Task: estimate the HISS result for a (11-20)-oriented surface of CrTi2ZrN4 (R3m) (7.6 Å film).
Answer: magnetic moment 0.44 μ_B/atom

Q: What does hybrid DFT (HSE06) give for a (001)-oriented surface of Fe3PdNi6 (P21/m) (8.2 Å film)?
A: The magnetic moment is 1.52 μ_B/atom.

Task: estimate the HISS result for a (10-10)-oriented surface of Hf2Mn3Ge (P63/mmc) (8.5 Å film).
Answer: magnetic moment 1.62 μ_B/atom

Q: What does DFT (PBEsol) give for a (110) film of RhNiAl2 (about 12 Å thick, with Co for the outermost Al)?
A: The magnetic moment is 0.38 μ_B/atom.

Task: estimate the DFT (r2SCAN) result for a (100)-oriented surface of Pt2NiZn (I4/mmm) (9.7 Å film).
Answer: magnetic moment 0.32 μ_B/atom

Task: estimate the GAM result for the (110) surface of K2MnHgCl6 (P-1) (10.8 Å film) (remark: not the ground state).
Answer: magnetic moment 0.50 μ_B/atom

Q: What does hybrid DFT (HSE06) give for a (111)-oriented surface of Mn3Pt (Pm-3m) (4.1 Å film)?
A: The magnetic moment is 3.06 μ_B/atom.

Q: What does DFT (PBEsol) give for CrFe3Co4 (Fmm2)?
A: The magnetic moment is 0.28 μ_B/atom.

Q: What does DFT (r2SCAN) give for Co3Cu2Al2 (R3m)?
A: The magnetic moment is 0.74 μ_B/atom.

Task: estimate the DFT (LDA) result for a sheet of Ti2VSn2S10 (C2/m) (1 layer).
Answer: magnetic moment 0.07 μ_B/atom

Task: estimate the rev-vdW-DF2+U result for EuAgCuGe2 (F222).
Answer: magnetic moment 1.40 μ_B/atom

Task: estimate the DFT (PBEsol) result for a (110)-oriented surface of Cs2RbFeF6 (Fm-3m) (13.0 Å film).
Answer: magnetic moment 0.50 μ_B/atom